Task: estimate the HSE06 result for RbKAgF4 (space group Cmcm).
Answer: calculated bandgap 1.07 eV

Q: What does r2SCAN+rVV10 give for NaY3Te4 (space group Cmmm)?
A: The calculated bandgap is 0.00 eV.